{"formula": "reaction AlH2(CH3CH(CH3)O)* → AlH2* + CH3CH(CH3)O* on Al-terminated γ-TiAl(110)", "xc": "harmonic transition-state theory on RPBE//rev-vdW-DF2", "log10 of the forward rate constant in s⁻¹ at 200 °C": 5.6, "log10 of the forward rate constant in s⁻¹ at 300 °C": 6.9, "log10 of the forward rate constant in s⁻¹ at 400 °C": 7.7, "common logarithm of the rate constant of the back reaction in s⁻¹ per site, at 300 °C and unit coverages": 9.9, "log10 of the reactive sticking coefficient at 300 °C": 0.0}
{"formula": "trimethylsilylated α-cristobalite SiO2(101) with 2.4 OSiMe3 and 2.4 OH per nm²", "case": "etch step (*O)Si(CH3)3 + H2O(g) → *OH + Si(CH3)3(OH)(g) (H2O breaking the last Si-O back bond), 1.63 nm² surface cell", "xc": "r2SCAN+rVV10", "ZPVE correction to the activation barrier from the adsorbed state [eV]": -0.01, "zero-point energy correction to the transition-state energy, relative to the separated reactants [eV]": 0.10, "ZPE correction to the adsorption energy before reaction [eV]": 0.11, "ZPE(separated products) − ZPE(separated reactants) [eV]": 0.00}
{"formula": "isolated slab with 6 metal-atom layers built from bulk P21/c HfO2 in the (001) orientation", "case": "1 H2O adsorbed on each surface per 26 Å² cell", "xc": "r2SCAN on r2SCAN+rVV10 geometries", "remark": "the same calculation in r2SCAN+rVV10 missed its lab check", "γ_surf (mean of both faces, relative to the crystal and free H2O at 0 K) [J m⁻²]": 0.48, "ΔE per adsorbed H2O with respect to the clean film (negative when adsorption is favored) [eV]": -2.125}
{"formula": "aqueous-phase Si–O bond scission in the SiO2 cluster model Si(OH)F2-OSiH3 by HF in the presence of acetic acid", "case": "associative mechanism, 3 additional explicit waters, preformed etchant complex at 1 mol/L", "xc": "ωB97M-V/SMD//B3LYP-D4", "remark": "this method missed its lab check; no saddle was found, so a constrained structure stands in for it", "electronic energy ΔE of the third TS (rupture of the Si–O bond) measured from the isolated reactants [kJ mol⁻¹]": -35.5}
{"formula": "bare W(110) vs. amorphous Si3N4 (4.3 nm⁻² NH2, 4.3 nm⁻² NH)", "case": "initial uptake of bis(tert-butylimido)bis(dimethylamido)molybdenum after the inhibitor aniline (100 Pa; a layer with a one-molecule gap in each cell wherever it stays), at 10 Pa precursor", "xc": "transition-state theory on r2SCAN+rVV10 (no better than guessing on published processes)", "remark": "this method missed its lab check on sticking probabilities; first steps on ideal surfaces, not a film's selectivity; one patch of a glass that a learned potential made; the slab has a lower form; this approach missed its lab check on selectivity; uptake on W(110) may be too high", "base-10 logarithm of the uptake rate on W(110) relative to Si3N4 at 150 °C": 4.6, "base-10 logarithm of the uptake rate on W(110) relative to Si3N4 at 250 °C": 5.5, "base-10 logarithm of the uptake rate on W(110) relative to Si3N4 at 350 °C": 6.0}
{"formula": "gas-phase ion-pair formation e⁻ + Hf(vinyl)(OMe)3 → Hf(OMe)3⁺ + C2H3⁻ + e⁻", "xc": "r2SCAN-D4//ωB97X-D3(BJ)", "remark": "not checked against measurements", "thermochemical threshold Eth(0 K) [eV]": 9.01}
{"formula": "gas-phase reaction Al(C2H5)2Br → AlH(C2H5)Br + C2H4", "xc": "r2SCAN+rVV10//PBE0-D3(BJ)", "remark": "the same calculation in ωB97M-V missed its lab check", "298 K enthalpy of reaction [kJ mol⁻¹]": 133.3}
{"formula": "zincblende GeSi", "case": "Bi substituting for Ge, ordered structure, +1 charge state, defect concentration 1×10²⁰ cm⁻³, electron-phonon scattering neglected", "xc": "PBEsol (partly with r2SCAN force constants) + T-matrix and Boltzmann transport", "remark": "the same calculation in r2SCAN missed its lab check on dopants that give free carriers; the real, disordered material conducts heat much less well", "κL (300 K, defect mass perturbation only) [W m⁻¹ K⁻¹]": 42.3, "lattice thermal conductivity at 300 K with defect scattering from force-constant changes only [W m⁻¹ K⁻¹]": 89.0}
{"formula": "bulk GaF3", "sg": "R-3c", "case": "etch reaction GaF3(s) + 3 Hhfac(g) → Ga(hfac)3(g) + 3 HF(g)", "xc": "r2SCAN+rVV10", "ΔE_rxn per atom removed (overall reaction) [eV]": 1.33}
{"formula": "B/P co-doped amorphous silica (3 B and 2 P per 14 Si, Si28B6P4O75 supercell)", "case": "reaction B-O + H2 → B-H + H-O of one molecule with one B-O bond, attack at B 3-fold coordinated by O, leaving O linked to 1 B and 1 Si with a 149° bond angle, one 1.36 Å bond chosen for low product energy", "xc": "PBE0-D3(BJ) on r2SCAN+rVV10 geometries", "remark": "the same calculation in r2SCAN+rVV10 missed its lab check on reaction energies; the glass is a bond-switching model; other bonds change too", "ΔrE relative to the infinitely separated molecule and glass, negative if exoergic [eV]": 0.32}
{"formula": "gaseous ZrOF2", "case": "name: difluorooxozirconium", "xc": "r2SCAN-D4//ωB97X-D3(BJ)", "remark": "not checked against measurements", "IP_vert [eV]": 11.13, "adiabatic ionization potential [eV]": 10.32, "vertical electron affinity (VEA) [eV]": 1.52, "adiabatic electron affinity (AEA) [eV]": 1.66, "anion VDE [eV]": 1.73}
{"formula": "aqueous cleavage of the Si-O bond of Si(C(CH3)3)(OH)2-OSiH3 (a cluster model of a low-k film or a silane's monolayer) by F⁻", "case": "explicit solvation by 3 further H2O, 1 mol dm⁻³ etchant, by an associative mechanism", "xc": "PBE0-D3(BJ)/SMD//B3LYP-D4", "remark": "this method missed its lab check; the change with temperature is unreliable", "common logarithm of the transition-state theory (TST) rate per bond per second in 1 molar etchant at 80 °C": -2.3}
{"formula": "polar orthorhombic (Pca21) Hf0.25Zr0.75O2 with Ce on 6.25% of the cation sites", "case": "stress-free, one quasi-random Zr23Hf7Ce2O64 cell", "xc": "r²SCAN", "remark": "not checked against measurements", "calculated VBM–CBM gap (counting any defect levels) [eV]": 2.33}
{"formula": "reactant complex of the gas-phase insertion SiH(N(CH3)2)3 + SiH2 → CH3N(CH3)Si(N(CH3)2)(SiH3)N(CH3)CH3", "case": "in the singlet electronic state", "xc": "ωB97X-D3(BJ)", "Si-H bond length (bond that breaks during the reaction) [Å]": 1.48, "Mayer bond order of the Si–H bond broken in the reaction": 1.00, "interatomic distance for the Si-Si bond made in the reaction [Å]": 3.11, "Mayer bond index for the Si-Si bond formed by the reaction": 0.08, "Si–H distance (bond formed in the reaction) [Å]": 3.25, "Si–H Mayer BO (bond made in the reaction)": 0.00}
{"formula": "amorphous Si3N4 with 4.3 NH2 and 4.3 NH per nm²", "case": "pentakis(dimethylamido)tantalum adsorbed, 1.16 nm² cell, gas at 10 Pa", "xc": "transition-state theory on rev-vdW-DF2//r2SCAN+rVV10", "remark": "not checked against measurements; one patch of a glass that a learned potential made; the slab has a lower form", "log10 of the equilibrium site occupancy (fraction of sites) by the intact molecule at 250 °C, neglecting reactions": -7.6}
{"formula": "gaseous SiBrI3", "xc": "PBE0-D3(BJ)", "Si-Br internuclear distance [Å]": 2.20, "Si-I internuclear distance [Å]": 2.43}
{"formula": "HfF4(100) with one added HfF4 unit", "case": "reaction Hf* + 4 F* + TMEDA(g) → HfF4(TMEDA)(g) (TMEDA = tetramethylethylenediamine) at the added Hf atom (originally bonded to 6 F), 1.52 nm² cell", "xc": "ωB97M-V//r2SCAN+rVV10", "remark": "not checked against measurements", "ΔE_rxn per atom removed (overall reaction) [eV]": -0.03}
{"formula": "clean α-Al2O3(0001) surface", "case": "surface O atom (bonded to 5 Al; 2.2 Å below the adsorbate-free surface's top heavy atom; one of 3 alike) beside reacted Cl2 (split into Cl (on O) and Cl (on Al)), 0.73 nm⁻² coverage", "xc": "r2SCAN ΔSCF on r2SCAN+rVV10 geometries", "remark": "its lab check passed, but had no case like this; other products may be lower", "binding energy Eb of the oxygen 1s level with respect to the vacuum level of the surface without adsorbates (calibrated to one measured line) [eV]": 535.78, "XPS chemical shift of O 1s from the substrate component [eV]": 0.44, "O 1s initial-state shift vs. the substrate line [eV]": 0.51, "core-hole screening contribution to the O 1s BE shift relative to the substrate signal [eV]": -0.07}
{"formula": "amorphous In-Ga-Zn oxide (In:Ga:Zn = 1:2:1)", "case": "O atom (bonded to 2 In, 1 Ga and 1 Zn at 1.93 to 2.32 Å), defect-free, quenched sample 3", "xc": "LAK on r2SCAN geometries", "remark": "such values missed their lab check; a learned potential made the glass", "¹⁷O quadrupolar coupling constant C_Q [MHz]": 2.85}
{"formula": "bare Cu(111)", "case": "reaction BuSH → SBu* + H* (by S-H scission; BuSH = butanethiol), 0.88 nm² cell, gas at 10 Pa", "xc": "transition-state theory on rev-vdW-DF2//r2SCAN+rVV10", "remark": "this method missed its lab check on sticking probabilities", "activation energy of the reaction from the adsorbed state, from the local Arrhenius slope at 250 °C [eV]": 0.36, "base-10 logarithm of the unimolecular rate constant from the adsorbed state in s⁻¹ at 250 °C": 9.6, "lg(k_rev/s⁻¹), T = 250 °C": 4.4, "log10 of the reaction probability per impingement at T = 250 °C": -0.2}
{"formula": "S in place of one Ni atom 2.1 Å below the Al/Ni-terminated NiAl(110) surface", "xc": "rev-vdW-DF2", "remark": "this method missed its lab check on pure metals", "E_f(S_Ni) referenced to H2S(g) − H2(g) and to FM bulk Ni [eV]": 1.71, "segregation energy E_seg with respect to the same type of site at a depth of 4.2 Å (negative if this site is favoured) [eV]": -0.61}
{"formula": "diamond cubic Si", "case": "Al substitutional paired with a C substitutional, charge -1, C3v symmetry, local vibrational mode: the 2nd highest of 2", "xc": "r²SCAN", "harmonic wavenumber ν̃ [cm⁻¹]": 587, "harmonic vibrational frequency (64-site supercell, single k-point) [cm⁻¹]": 586, "harmonic vibrational wavenumber after ¹²C → ¹³C isotopic substitution of the defect's C [cm⁻¹]": 568}
{"formula": "BaZnSn", "sg": "No. 194", "case": "geometry optimized at the r²SCAN level", "xc": "PBEsol + Boltzmann transport with a constant mean free path", "remark": "not checked against measurements", "orbital magnetoresistance with the field perpendicular to the current (three-axis average, field × mean free path = 100 T nm) [%]": 1.7, "orbital magnetoresistance with the field perpendicular to the current (three-axis average, field × mean free path = 1000 T nm) [%]": 67, "longitudinal orbital MR (three-axis average, field × mean free path = 100 T nm) [%]": 0.13, "longitudinal orbital MR (three-axis average, field × mean free path = 1000 T nm) [%]": 2.7}
{"formula": "isolated Rh adatom on Rh(111) with 0.25 ML of Ta substituted into the surface layer", "xc": "RPBE", "remark": "not checked against measurements; the program warned about an electronic state; the added element's arrangement is assumed", "surface migration energy by the hopping mechanism, easiest direction [eV]": 0.618}
{"formula": "pair of neutral Sr and Ru atoms in vacuum", "case": "lowest-lying state found, central collision (b = 0), energy in the centre-of-mass frame", "xc": "scalar-relativistic Hartree-Fock", "remark": "not checked against measurements", "closest-approach distance at 3000 eV [Å]": 0.470}
{"formula": "the head-to-tail 90° domain wall on (011) in polar orthorhombic (Pca21) Hf0.75Zr0.25O2", "case": "a twin that exchanges b and c, by the operation (a,c,b), cations ordered with one Zr in each 12-atom cell", "xc": "r2SCAN+rVV10", "remark": "not checked against measurements", "calculated VBM–CBM gap (of a single domain, on the supercell's k-mesh) [eV]": 4.70, "calculated VBM–CBM gap (with the walls, on the supercell's k-mesh) [eV]": 4.63, "VBM shift relative to a single domain [eV]": 0.06, "conduction band edge relative to a single domain's [eV]": -0.01, "size of the potential step across the wall [eV]": 0.13}
{"formula": "the gas-phase dissociative ionization e⁻ + ZnCl(OEt) → ZnCl + OEt⁺ (rearranged) + 2 e⁻", "xc": "r2SCAN-D4//ωB97X-D3(BJ)", "remark": "not checked against measurements", "thermochemical threshold Eth(0 K) [eV]": 9.75}
{"formula": "GaAl7N8", "sg": "Cm", "case": "Ni on Al's site, an ordered alloy, on the 2a site with 4 N neighbours at a mean 1.90 Å", "xc": "HSE06", "remark": "less sure for a partly filled d or f shell; the host's gap may be too narrow; this method missed its lab check", "(1+/0) charge transition level above the VBM [eV]": 0.12, "donor ionization energy (1+/0) [eV]": 5.11, "acceptor ionization energy (0/1-) [eV]": 2.09, "(0/1-) charge transition level below the CBM [eV]": 3.14, "(1-/2-) charge transition level above the VBM [eV]": 4.69, "(1-/2-) charge transition level below the CBM [eV]": 0.54}
{"formula": "gas-phase dissociation SiH3(Me-amd) → SiH3 + Me-amd", "case": "Me-amd: N,N'-dimethylacetamidinato", "xc": "r2SCAN-D4//ωB97X-D3(BJ)", "remark": "not checked against measurements", "0 K bond dissociation energy [eV]": 3.55}
{"formula": "single Sb impurity in carbon-doped silicon oxide (SiCOH) with 25% CH2 bridging", "case": "net charge 0, mean of per-cell minimum-energy sites", "xc": "r2SCAN+rVV10 on r2SCAN geometries", "remark": "not checked against measurements; the glass is a bond-switching model", "insertion energy relative to bulk Sb [eV]": 1.92, "E_sol (ref. free Sb atom) [eV]": -0.87}
{"formula": "gaseous IrF5⁺", "case": "quartet, cation of: iridium pentafluoride", "xc": "r2SCAN-D4//ωB97X-D3(BJ)", "remark": "the doublet is spin-contaminated, so the true gap may differ much", "electronic spin-state splitting E_doublet − E_quartet [eV]": 0.41}
{"formula": "freestanding (100)-oriented ZrO2 thin film 6 cation layers thick, cut from the ferroelectric orthorhombic Pca2_1 phase", "case": "pristine surfaces, 2×1 in-plane supercell, bulk polarization along c", "xc": "r2SCAN+rVV10", "remark": "this method missed its lab check", "deviation of the cation interplanar spacing d_1,2 from its bulk value (planes indexed from the surface, averaged over the two film surfaces) [%]": 1.3, "deviation of the cation interplanar spacing d_2,3 from its bulk value (planes indexed from the surface, averaged over the two film surfaces) [%]": 0.9, "deviation of the cation interplanar spacing d_3,4 from its bulk value (planes indexed from the surface, averaged over the two film surfaces) [%]": 0.6}